r²SCAN gives a nanosheet of CrPS4 (C2/m) (2L) a net moment of 0.50 μB/atom.